Within PBEsol, the (121) surface of V3N2 (Pmn21) is found to have a surface energy of 2.80 J/m².

monoclinic Cd<sub>2</sub>HfO<sub>4</sub> (C2/m) was studied in r2SCAN, where its density equals 8.19 g/cm³, its energy above competing phases equals 96 meV/atom and its cohesive energy equals 5.09 eV/atom.

CuGaSnS4 (I-4) was studied in HSE06, where its calculated least direct gap equals 2.21 eV, its density equals 4.04 g/cm³ and its energy above competing phases equals 28 meV/atom.

orthorhombic CdCsNdTe<sub>3</sub> (Cmcm) was studied in r2SCAN, where its electron-phonon coupling λ with 0.1 holes per atom in r2SCAN equals 0.24, its logarithmic mean energy of the phonons that couple with 0.1 holes per atom in r2SCAN equals 5.8 meV, its superconducting temperature by anisotropic theory with 0.1 holes per atom in r2SCAN equals 0.0 K and its superconducting temperature with 0.1 holes per atom in r2SCAN equals 0.0 K.